Computed values

Compound	Space group	experiment	Functional	Result
Ba2MgBr6	P21/c	-	r²SCAN+rVV10	Ba 5p orbital occupancy per atom 6.0; VBM-referenced center of mass of the occupied Ba 5p partial DOS -11.26 eV; Br 4p orbital occupancy per atom 5.8; VBM-referenced center of mass of the occupied Br 4p partial DOS -1.28 eV
monoclinic Sr8AgN2	C2/m	-	r²SCAN+rVV10	shortest Sr–N bond length 2.35 Å; shortest Sr–Ag bond length 3.12 Å
Sr8Ca	I4/mmm	-	r²SCAN	calculated density 2.47 g/cc
monoclinic MnSiB	P2_1/m	-	HSE	maximum absolute site-projected moment within Mn spheres 2.05 μB
cubic Rb2SiF6	Fm-3m	-	r²SCAN	dE_g/dP 240 meV/GPa; computed volume deformation potential of the band gap aV -5.31 eV; computed volume deformation potential of the minimum direct band gap -5.31 eV; bulk modulus (K) 22.1 GPa
triclinic C5H6ClN3O2	P-1	-	r²SCAN+rVV10	zz component of the Cl electric-field-gradient tensor in its principal axis system 38.1 ×10²¹ V/m²; (Vxx − Vyy)/Vzz at the Cl site 0.21; magnitude of e²qQ/h at the Cl site 75.3 MHz; highest nuclear quadrupole resonance frequency of chlorine 37.9 MHz
monoclinic GdAgP4O12	P2_1/c	-	HSE	computed band gap 5.68 eV
hexagonal Zr6Sn2Si	P-62m	-	r²SCAN	L* (CIELAB colour) 74; a* coordinate in CIELAB color space 11; CIELAB b* 5; chroma (C*ab) 13
C6H3ClN2O5	P21	-	r²SCAN+rVV10	C 2p orbital occupancy per atom 2.5; VBM-referenced center of mass of the occupied C 2p partial DOS -5.34 eV; H 1s orbital occupancy per atom 0.5; VBM-referenced center of mass of the occupied H 1s partial DOS -6.56 eV; O 2p orbital occupancy per atom 4.4; VBM-referenced center of mass of the occupied O 2p partial DOS -4.19 eV
Cu3AgAu4	Pmma	-	r²SCAN	average net Bader charge per Cu atom 0.36 e; average net Bader charge per Ag atom 0.21 e; average net Bader charge per Au atom -0.32 e
orthorhombic VPtSi	Pnma	-	r²SCAN	11 component of the elastic stiffness tensor in Voigt notation 257 GPa; 12 component of the elastic stiffness tensor in Voigt notation 126 GPa; 13 component of the elastic stiffness tensor in Voigt notation 119 GPa; 22 component of the elastic stiffness tensor in Voigt notation 299 GPa; 23 component of the elastic stiffness tensor in Voigt notation 123 GPa; 33 component of the elastic stiffness tensor in Voigt notation 373 GPa
Zn2SiO4-V	Imma	Zn2SiO4 (willemite, R-3): Debye temperature = 815 K (298 K, calorimetric, effective value from room-temperature heat capacity)	r²SCAN	ratio of bulk to shear moduli (K/G) 2.53; longitudinal speed of sound 7.35 km s⁻¹; shear-wave speed cs 3.74 km s⁻¹; average elastic wave velocity vm 4.19 km s⁻¹; Debye temperature 581 K; minimum lattice thermal conductivity 1.8 W/(m K)
Sr2Pd3CuGa4	P-4m2	-	r²SCAN	abs. cross section per particle volume (small sphere in water, 400–700 nm) 33 μm²/μm³; abs. cross section per particle volume (small sphere in water, 700–1350 nm) 3.7 μm²/μm³
trigonal Sr3Ti2TaO9	P-3m1	-	r²SCAN+U	magnitude of the Ti spin magnetic moment with spin-orbit coupling 0.27 μB
tetragonal Pd12Ag3Sb	P4/mmm	-	r²SCAN	Sb 5p orbital occupancy per atom 3.0; mean energy of the filled antimony 5p states measured from the Fermi level -4.93 eV
monoclinic Zr2PtAu	P2_1/m	-	r²SCAN	E_f -0.89 eV per atom